With RPBE on r2SCAN geometries, we obtain for the recoil ejection of SiF3 from the surface of dimerized Si(100) (2×1) precovered with one H per dimer atom and loaded with an additional 3.4 HF per nm² (outward momentum normal to the surface imparted to the entire SiF₃ moiety, attached via 1 Si–Si bond with its Si lying 1.08 Å beneath the topmost atom, 1.18 nm² simulation cell, 0 K) (remark: the same calculation in r2SCAN missed its lab check on differences between elements' cohesive energies) a single-point removal energy of neutral SiF₃ with no geometry optimization of 2.79 eV.

Calculations on the recoil ejection of Si(OH) from the surface of α-cristobalite SiO2(101) with 4.9 single silanols per nm² (whole Si(OH) group kicked along the outward surface normal, 3 Si–O bonds to the surface, group's Si atom 1.59 Å below the topmost atom, 1.63 nm² cell, 0 K) with r2SCAN+rVV10 on r2SCAN geometries (remark: not checked against measurements) yield a single-point removal energy of neutral Si(OH) with no geometry optimization of 16.33 eV.

Calculations on the recoil ejection of SiCl3 from the surface of Si0.5Ge0.5(100)-(2×1), with one H on each dimer atom, then modified (added HCl: 3.3 per nm²) (kick along the outward normal to the group SiCl3 as a whole, which has 1 Si-Ge bond to the surface and whose Si lies 1.19 Å below the highest atom, 1.22 nm² cell at 0 K) with RPBE on r2SCAN geometries (remark: not checked against measurements) yield a single-point removal energy of neutral SiCl₃ with no geometry optimization of 2.13 eV.

With r2SCAN+rVV10 on r2SCAN geometries, we obtain for the recoil ejection of AlF from the surface of fluorinated α-Al2O3(0001), with 5.1 terminal F and 5.1 bridging F per nm² (kick along the outward normal to the group AlF as a whole, which has 2 Al-O and 1 Al-F bonds to the surface and whose Al lies 1.61 Å below the highest atom, 1.37 nm² cell at 0 K) (remark: not checked against measurements) a single-point removal energy of neutral AlF with no geometry optimization of 10.91 eV.

Calculations on the recoil ejection of H from the surface of β-Si3N4(0001) with 6.0 Cl and 6.0 NH per nm² (T = 0 K, cell area A = 1.50 nm², outward recoil ⊥ surface, H bound to 1 surface N, height −1.01 Å relative to the topmost atom) with HSE06 on r2SCAN geometries (remark: not checked against measurements) yield a rigid dissociation energy for loss of neutral H (no atoms relaxed) of 5.11 eV.

With HSE06 on r2SCAN geometries, we obtain for the recoil ejection of HfF from the surface of amorphous HfO2 with 6.7 OH per nm², then modified (OH replaced by F: 0.8 per nm²) (whole HfF group kicked along the outward surface normal, 6 Hf–O bonds to the surface, group's Hf atom 1.67 Å below the topmost atom, 1.19 nm² cell, 0 K) (remark: not checked against measurements; a learned potential made the glass) a single-point removal energy of neutral HfF with no geometry optimization of 20.42 eV.

Calculations on the recoil ejection of TiO from the surface of (100)-oriented TiN with 2.8 × 10¹⁴ oxygen atoms/cm² added to its bare surface (whole TiO group kicked along the outward surface normal, 5 Ti–N bonds to the surface, group's Ti atom 1.65 Å below the topmost atom, 0.71 nm² cell, 0 K) with PBEsol on r2SCAN geometries (remark: not checked against measurements) yield a single-point removal energy of neutral TiO with no geometry optimization of 7.95 eV.